{"compound": "Co2Pt9Cu", "space_group": "P4/mmm", "method": "r2SCAN + SOC", "orbital magnetic moment of cobalt with spins along the b axis [μB]": 0.036, "orbital moment per Co atom (M ∥ c) [μB]": 0.048}
{"compound": "interface between a-AlO1.29N0.14 and Si3Ge", "method": "r2SCAN", "remark": "a learned potential made the glass; this method failed its lab check", "density of the dielectric [g/cc]": 3.122, "electronic contribution to the insulator's dielectric constant": 2.936}
{"compound": "monoclinic BiSb3Te6", "space_group": "Cm, #8", "method": "r2SCAN + SOC", "remark": "The undoped crystal's own electrons and holes change the coefficient by 10 μV/K or more up to 10¹⁸ per cm³ at 300 K, up to 10¹⁹ at 600 K and up to 10²⁰ at 900 K, and the second set's often at heavier doping and lower temperature too. Those values hang on the gap, and on giving electrons and holes the same relaxation time. r2SCAN usually makes a gap too narrow. HSE06 gives these bands a gap of 0.12 eV", "Seebeck coefficient α without doping (second most conductive axis, T = 900 K) [μV/K]": 13}
{"compound": "rhombohedral Ba7Bi(BO3)6", "space_group": "R-3, #148", "method": "r2SCAN", "valence-band hole effective mass within the ab plane [m0]": 25, "effective hole mass along the crystallographic c axis [m0]": 18}
{"compound": "orthorhombic YAlSe3", "space_group": "Cmc21, #36", "method": "r2SCAN+rVV10", "r.m.s. amplitude of vibration of yttrium parallel to the a axis at 298 K [Å]": 0.092, "√⟨u_b²⟩ of Y at 298 K [Å]": 0.123, "root mean square atomic displacement (Y, ∥ c, 298 K) [Å]": 0.107, "r.m.s. amplitude of vibration of aluminum parallel to the a axis at 298 K [Å]": 0.100, "√⟨u_b²⟩ of Al at 298 K [Å]": 0.127, "root mean square atomic displacement (Al, ∥ c, 298 K) [Å]": 0.105}
{"compound": "trigonal NaLiTcF6", "space_group": "P-31c, #163", "method": "r2SCAN + SOC", "magnetocrystalline anisotropy constant [MJ/m³]": 0.92, "magneto-crystalline anisotropy energy E_MCA [meV per magnetic atom]": 0.65, "magnetocrystalline anisotropy field μ₀H_A [T]": 7.5, "dimensionless magnetic hardness (κ)": 3.49, "upper limit of the energy product [kJ/m³]": 19}
{"compound": "orthorhombic Y2SiO4Se", "space_group": "Pbcm, #57", "system": "conduction electrons", "method": "HSE06 + SOC", "highest power factor normalised by the relaxation time at 300 K with a Seebeck coefficient of magnitude no less than 100 microvolts per K [×10¹⁰ W/(m K² s)]": 10}
{"compound": "I4mm Pb2ZrTiO6(110) [perovskite (100)] on P21/c As2Se3(010)", "method": "r2SCAN+rVV10 with HSE06 band edges", "remark": "this method missed its lab check", "conduction band step from As2Se3 to Pb2ZrTiO6 [eV]": 1.22}
{"compound": "orthorhombic HfZnAl", "space_group": "Imma, #74", "method": "r2SCAN", "total DOS at the Fermi energy calculated with SOC [per eV per atom]": 0.52}
{"compound": "trigonal NaMnVCl6", "space_group": "P-31c, #163", "method": "r2SCAN + SOC", "magnetocrystalline anisotropy constant [MJ/m³]": -0.15, "magneto-crystalline anisotropy energy E_MCA [meV per magnetic atom]": -0.098}
{"compound": "rhombohedral ZnAl4As4Se", "space_group": "R3m, #160", "method": "HSE06 + SOC", "intrinsic electrical conductivity divided by the relaxation time at 900 K [×10¹⁸ per Ω m s]": 2e-05}
{"compound": "cubic RbNpS3", "space_group": "Pm-3m, #221", "method": "r2SCAN+rVV10", "Drude plasma energy ħΩ_p [eV]": 0.84, "r.m.s. Fermi speed [×10⁵ m/s]": 1.66, "electrical resistivity times electron MFP [×10⁻¹⁶ Ω m²]": 145, "spin polarization of the current [%]": 100}
{"compound": "tetragonal HfCr2Ga4", "space_group": "I4/mmm, #139", "method": "r2SCAN + SOC", "orbital moment per Cr atom (M ∥ c) [μB]": 0.005}
{"compound": "monoclinic SrY2Si2S8", "space_group": "Cc, #9", "system": "conduction electrons", "method": "HSE06 + SOC", "largest ratio of power factor to scattering time at 300 K [×10¹⁰ W/(m K² s)]": 9.0, "largest ratio of power factor to scattering time at 600 K [×10¹⁰ W/(m K² s)]": 9.3, "largest ratio of power factor to scattering time at 900 K [×10¹⁰ W/(m K² s)]": 9.1}
{"compound": "tetragonal CeAgSb2", "space_group": "P4/nmm, #129", "method": "r2SCAN+rVV10", "lowest plasmon frequency [eV]": 13.22}
{"compound": "Hf3Ru2Au", "space_group": "P4/mmm", "method": "r2SCAN", "unsigned quadrupole coupling constant (QCC) of Au [MHz]": 19.0, "highest Au NQR frequency [MHz]": 9.51}
{"compound": "3R-MoS2", "space_group": "R3m", "system": "Mo on S's site, site 3a at 0 0 0.25", "method": "HSE06", "(+/0) charge transition level above the VBM [eV]": 0.34, "(+/0) charge transition level below the CBM [eV]": 0.94, "(0/-) charge transition level above the VBM [eV]": 0.70, "(0/-) charge transition level below the CBM [eV]": 0.59}
{"compound": "rhombohedral PbSnTe2", "space_group": "R3m, #160", "method": "r2SCAN + SOC", "remark": "The undoped crystal's own electrons and holes change the coefficient by 10 μV/K or more up to 10¹⁹ per cm³ at 300 K, up to 10²⁰ at 600 K and up to 10²⁰ at 900 K, and the second set's often at heavier doping and lower temperature too. Those values, of which some even have their sign reversed, hang on the gap, and on giving electrons and holes the same relaxation time. r2SCAN usually makes a gap too narrow. HSE06 gives these bands a gap of 0.16 eV", "intrinsic a-axis thermopower at 900 K [μV/K]": -6}
{"compound": "hexagonal Mg4RuIrSi2", "space_group": "P-6m2, #187", "method": "r2SCAN", "iridium electric field gradient (Vzz) [×10²¹ V/m²]": -3.34, "Ir-site field-gradient asymmetry parameter": 0.00, "unsigned quadrupole coupling constant (QCC) of Ir [MHz]": 65.9, "highest Ir NQR frequency [MHz]": 33.0}
{"compound": "Mg6TiO8", "space_group": "Fm-3m", "system": "Tm on Mg's site, in the growth that favours it most", "method": "r2SCAN with HSE06 band edges", "remark": "further charges may be stable", "formation energy (EF = Eg/2) [eV]": -0.20}
{"compound": "rhombohedral BaZn3V2O8(OH)2", "space_group": "R-3m, #166", "system": "vanadium-site molybdenum, in the growth environment that most promotes this defect", "method": "r2SCAN with HSE06 band edges", "remark": "further charges may be stable; By its imaginary polar vibration the perfect crystal would distort at 0 K, and these numbers are for the undistorted form", "formation energy (charge +1, Fermi level at VBM) [eV]": -2.42, "formation energy (charge 0, Fermi level at VBM) [eV]": 1.47}
{"compound": "amorphous Sb23Ge6Se48.3Te22.7", "method": "a learned potential", "mean coordination number": 2.496}
{"compound": "Zr2CrPd", "space_group": "P4/mmm", "method": "r2SCAN", "mean Cr spin magnetic moment including the spin polarization it induces [μB]": 1.23}
{"compound": "alpha-zinc metaphosphate", "system": "oxygen-site carbon, 8f (0.15, 0.26, 0.19), growth conditions giving the lowest defect formation energy", "method": "r2SCAN with HSE06 band edges", "formation energy (charge +4, Fermi level at VBM) [eV]": -2.99, "formation energy (charge +3, Fermi level at VBM) [eV]": -1.46, "formation energy (charge +2, Fermi level at VBM) [eV]": -0.48}